Crystal  Symmetry  System  Theory  Shortest Br–O bond length, q = +3 [Å]  off-center displacement of Br (charge state +3) [Å]  Shortest Br–Ge bond length, q = +1 [Å]  off-center displacement of Br (charge state +1) [Å]  Shortest Br–Ge bond length, q = -1 [Å]  off-center displacement of Br (charge state -1) [Å]
alpha-quartz GeO2  P3121  Br on O's site  DD-RSH-CAM  1.82  1.34  2.23  0.49  2.20  0.55